Computed values

Q: What does r2SCAN+rVV10 give for Mg₅CdO₆ (No. 12)?
A: The formation energy is -2.69 eV/atom.

Q: What does DFT (r2SCAN) give for Dy₅Hg₂Sn (No. 140)?
A: The formation energy is -0.60 eV/atom.

Task: estimate the hybrid DFT (HSE06) result for Sr₃BiP (No. 14).
Answer: computed least direct gap 0.99 eV and computed band gap with spin-orbit coupling 0.64 eV

Q: What does r2SCAN+U give for CeNiTeO6 (P42nm)?
A: The net magnetic moment is 0.00 μB/atom.

Q: What does DFT (r2SCAN) give for Tb2Ir2Sn (C2/c) (remark: 4f moments left out)?
A: The net magnetic moment is 0.00 μB/atom.

Q: What does r2SCAN+rVV10 give for Al₂Si₂O₇ (No. 15)?
A: The elongation of the equilibrium shape is 1.21, the flatness of the equilibrium shape is 1.17, the share of the equilibrium shape on its main form of face is 56 %, the mean surface energy of the equilibrium shape is 1.47 J/m², the formation energy of a 5 nm particle is -3.065 eV per atom and the sphericity of the equilibrium shape is 0.886.

Task: estimate the hybrid DFT (HSE06) result for Bi₆WO₁₂ (No. 148).
Answer: computed band gap 3.33 eV

Q: What does r2SCAN+rVV10 give for SrPtIn₆ (No. 123)?
A: The elongation of the equilibrium shape is 1, the flatness of the equilibrium shape is 1.17, the share of the equilibrium shape on its main form of face is 38 %, the mean surface energy of the equilibrium shape is 0.819 J/m², the formation energy of a 5 nm particle is -0.306 eV per atom and the sphericity of the equilibrium shape is 0.95.

Q: What does HSE06+D3 give for ZnGaPS (No. 160)?
A: The computed band gap is 0.00 eV.

Q: What does r2SCAN+rVV10 give for CdZn₇Se₈ (No. 216)?
A: The formation energy is -0.80 eV/atom.

Q: What does r2SCAN+rVV10 give for Ba₄In₂O (No. 141)?
A: The net magnetic moment is 0.00 μB/atom.

Task: estimate the DFT (r2SCAN) result for the (111) surface of NbPd6Al (P4/mmm).
Answer: surface energy 1.91 J/m2

Task: estimate the r2SCAN0 result for Hf₇WO₁₆ (No. 225).
Answer: density 11.07 g/cm³ and energy above competing phases 85 meV/atom

Q: What does r2SCAN+U, quasi-harmonic to first order give for monoclinic Gd₂MoO₆?
A: The mean linear thermal expansion at 300 K by r2SCAN+U is 9.7 10⁻⁶/K, the mean linear thermal expansion from 300 to 1000 K by r2SCAN+U is 10.7 10⁻⁶/K, the mean Grüneisen parameter at 300 K by r2SCAN+U is 1.38 and the thermal pressure coefficient at 300 K by r2SCAN+U is 3.34 MPa/K.

Task: estimate the r2SCAN+rVV10 result for BaGeSi₃O₉ (No. 188).
Answer: shear modulus 70 GPa and Young's modulus 181 GPa

Task: estimate the DFT (r2SCAN) result for KAu₂Sn (011) (No. 62).
Answer: surface energy 0.42 J/m2

Task: estimate the DFT (r2SCAN) result for pyrochlore Lu₂Zr₂O₇ (110).
Answer: surface energy 1.32 J/m2

Q: What does r2SCAN+rVV10 give for YZr₂Ga (No. 63)?
A: The density is 6.05 g/cm³, the energy above competing phases is 47 meV/atom, the cohesive energy is 5.20 eV/atom and the states at Fermi level is 0.92 per eV per atom.

Task: estimate the r2SCAN+rVV10 result for Ta₂VS₆ (No. 8).
Answer: density 5.82 g/cm³, energy above competing phases 17 meV/atom and cohesive energy 5.62 eV/atom

Task: estimate the DFT (r2SCAN) result for La9Co2Sn3 (P-3m1).
Answer: shear modulus 23 GPa and Young's modulus 59 GPa

Task: estimate the r2SCAN+rVV10 result for HfZr₃O (No. 146).
Answer: net magnetic moment 0.00 μB/atom

Task: estimate the DFT-PBEsol result for the (331) surface of ZrNi4Sn (F-43m) (no spin).
Answer: surface energy 1.97 J/m2

Task: estimate the r2SCAN+rVV10 result for α-bismuth niobate.
Answer: electrons' distance to the next band at their edge 0.29 eV, holes' least distance to the next band, among the states near their edge 0.00 eV, hole mass in the lightest direction 2.79 mₑ, hole mass in the heaviest direction 5.77 mₑ, distance from the holes' edge to the other spin's 0.00 eV and holes' distance to the next band at their edge 0.13 eV

Task: estimate the DFT-PBEsol result for Sr3MgZr4(AsO4)8 (Cm).
Answer: net magnetic moment 0.00 μB/atom